DFT results

## quartz (silica) (P3221, No. 154), Ge-F pair (Ge_Si–F_O), ground-state structure at each charge state q
r2SCAN meta-GGA results
remark: not checked against measurements
defect relaxation volume in charge state +1 at E_F = E_VBM: -1.0 Å3
V_rel (q = +1, E_F = CBM): 13.9 Å3
gradient of formation energy against tensile biaxial strain, (001) plane, charge +1, p-type limit (E_F at VBM): 12 meV/%
dE_f/dε for uniaxial stress ∥ [100] (ε > 0 in tension, q = +1, E_F = E_VBM, min. over orientations): -7 meV/%
formation energy change per unit tensile strain under [100] uniaxial stress, highest value over orientations, q = +1, E_F at the valence band maximum: 15 meV/%

## monoclinic HfO2 (P21/c), Ba on Hf's site next to C on O's site, in its lowest form at each charge
DD-r2SCAN results
remark: not checked against measurements
defect relaxation volume in charge state +2 at E_F = E_VBM: 16.8 Å3
V_rel (q = +2, E_F = CBM): 19.3 Å3
gradient of formation energy against tensile biaxial strain, (001) plane, charge +2, p-type limit (E_F at VBM): -242 meV/%
strain derivative of the defect formation energy under uniaxial tension along [100], charge state +2, Fermi level at the VBM: -23 meV/%

## ZB gallium arsenide, Be dopant on a Ga site (Be_Ga), ground-state structure at each charge state q
r2SCAN meta-GGA results
defect relaxation volume in charge state -1 at E_F = E_VBM: -12.8 Å3
V_rel (q = -1, E_F = CBM): -30.5 Å3
gradient of formation energy against tensile biaxial strain, (001) plane, charge -1, p-type limit (E_F at VBM): 66 meV/%
strain derivative of the defect formation energy under uniaxial tension along [110], charge state -1, Fermi level at the VBM: 33 meV/%

## zincblende gallium phosphide (F-43m, No. 216), Te-Si pair (Te_P–Si_Ga), ground-state structure at each charge state q
r2SCAN meta-GGA results
remark: the pair may not be bound; not checked against measurements
defect relaxation volume in charge state +2 at E_F = E_VBM: 15.6 Å3
V_rel (q = +2, E_F = CBM): 9.5 Å3
gradient of formation energy against tensile biaxial strain, (001) plane, charge +2, p-type limit (E_F at VBM): -98 meV/%
dE_f/dε for uniaxial stress ∥ [110] (ε > 0 in tension, q = +2, E_F = E_VBM, min. over orientations): -52 meV/%
formation energy change per unit tensile strain under [110] uniaxial stress, highest value over orientations, q = +2, E_F at the valence band maximum: -45 meV/%

## alpha-alumina (R-3c, No. 167), Os dopant on an Al site (Os_Al), ground-state structure at each charge state q
HSE06 hybrid DFT results
remark: not checked against measurements
defect relaxation volume in charge state -1 at E_F = E_VBM: 8.9 Å3
V_rel (q = -1, E_F = CBM): 0.7 Å3
gradient of formation energy against tensile biaxial strain, (001) plane, charge -1, p-type limit (E_F at VBM): -304 meV/%
strain derivative of the defect formation energy under uniaxial tension along [100], charge state -1, Fermi level at the VBM: -107 meV/%

## wurtzite gallium nitride, vacancy-B pair (V_Ga–B_Ga), ground-state structure at each charge state q
HSE06 hybrid DFT results
remark: not checked against measurements
defect relaxation volume in charge state -1 at E_F = E_VBM: -9.9 Å3
V_rel (q = -1, E_F = CBM): -16.0 Å3
gradient of formation energy against tensile biaxial strain, (001) plane, charge -1, p-type limit (E_F at VBM): 198 meV/%
dE_f/dε for uniaxial stress ∥ [100] (ε > 0 in tension, q = -1, E_F = E_VBM, min. over orientations): 24 meV/%
formation energy change per unit tensile strain under [100] uniaxial stress, highest value over orientations, q = -1, E_F at the valence band maximum: 93 meV/%

## monoclinic ZrO2 (P21/c), Mg on Zr's site next to Nb on Zr's site, in its lowest form at each charge
r2SCAN meta-GGA results
remark: not checked against measurements
defect relaxation volume in charge state -1 at E_F = E_VBM: -3.3 Å3
V_rel (q = -1, E_F = CBM): -3.4 Å3
gradient of formation energy against tensile biaxial strain, (001) plane, charge -1, p-type limit (E_F at VBM): 71 meV/%
strain derivative of the defect formation energy under uniaxial tension along [100], charge state -1, Fermi level at the VBM: -17 meV/%

## β-gallium oxide (C2/m, No. 12), Hf-Ca pair (Hf_Ga–Ca_Ga), ground-state structure at each charge state q
HSE06 hybrid DFT results
remark: not checked against measurements
relaxation volume ΔV_rel of the 0 charge state: 20.6 Å3
strain derivative of the formation energy in charge state 0 under tensile biaxial strain in the (001) plane: -344 meV/%
∂E_form/∂ε for [100] uniaxial loading with free lateral relaxation, tensile strain positive, charge 0: -74 meV/%

## 4H-silicon carbide, Cl-As pair (Cl_C–As_Si), ground-state structure at each charge state q
HSE06 hybrid DFT results
remark: not checked against measurements
defect relaxation volume in charge state +2 at E_F = E_VBM: 14.7 Å3
V_rel (q = +2, E_F = CBM): 15.5 Å3
gradient of formation energy against tensile biaxial strain, (001) plane, charge +2, p-type limit (E_F at VBM): -467 meV/%
dE_f/dε for uniaxial stress ∥ [100] (ε > 0 in tension, q = +2, E_F = E_VBM, min. over orientations): -194 meV/%
formation energy change per unit tensile strain under [100] uniaxial stress, highest value over orientations, q = +2, E_F at the valence band maximum: -165 meV/%